When Ga2Li2ScCa in #164 is calculated with HISS, the mean density of states in a window of roughly ±0.2 eV centred on E_F is 0.428 states/eV per atom.
We ran PBEsol on B1 ZrC (+3% biaxial strain parallel to (110), zero out-of-plane strain) and found that its mean density of states in a window of roughly ±0.2 eV centred on E_F is 0.158 states/eV per atom, its mean Fermi velocity ⟨v_F⟩ is 5.412 10⁵ m/s, its ΔE vs. the undeformed cell is 38.86 meV/atom and its average in-plane normal stress (+ tensile, − compressive) is 15.24 GPa.
When AlIrLa in #189 is calculated with WC, the mean density of states in a window of roughly ±0.2 eV centred on E_F is 0.755 states/eV per atom.
When TiZrCSe in #187 is calculated with r2SCAN, the mean density of states in a window of roughly ±0.2 eV centred on E_F is 0.247 states/eV per atom.
When SnCu4Pd in #216 is calculated with PBEsol, the mean density of states in a window of roughly ±0.2 eV centred on E_F is 0.484 states/eV per atom.
We ran PBEsol on Ta3CN2 in Amm2 and found that its mean density of states in a window of roughly ±0.2 eV centred on E_F is 0.222 states/eV per atom.
When SnZnAu2Mg in #156 is calculated with HSE06 (remark: doubtful), the mean density of states in a window of roughly ±0.2 eV centred on E_F is 0.191 states/eV per atom.
We ran optB88-vdW on CoYLa in #71 (+0.8% [100] uniaxial strain) and found that its mean density of states in a window of roughly ±0.2 eV centred on E_F is 0.957 states/eV per atom.
We ran N12 on ScPt2Zn3 in P6/mmm (+0.5% biaxial strain in the (0001) plane) and found that its mean density of states in a window of roughly ±0.2 eV centred on E_F is 0.579 states/eV per atom, its ΔE vs. the undeformed cell is 0.456 meV/atom and its average in-plane normal stress (+ tensile, − compressive) is 1.101 GPa.
We ran WC on W2B in #140 (-1.5% equibiaxial strain in (110)) and found that its mean density of states in a window of roughly ±0.2 eV centred on E_F is 0.572 states/eV per atom.
We ran r2SCAN on PdFe3C in #221 and found that its mean density of states in a window of roughly ±0.2 eV centred on E_F is 0.656 states/eV per atom, its spin polarization near the Fermi level is -65.40 % and its largest local magnetic moment (spin contribution) is 2.804 μ_B.
We ran SCAN+rVV10 on Zr3N2 in #166 (external pressure of 3 GPa) (remark: doubtful: the average over energy may be far from the value at the Fermi level itself, and can even change the other way) and found that its mean density of states in a window of roughly ±0.2 eV centred on E_F is 0.437 states/eV per atom.